When hexagonal YZrB4 in P6/mmm, No. 191 is calculated with LDA, the wavenumber of the lowest-lying optical phonon at the Brillouin zone centre (negative if imaginary) is 199.7 1/cm.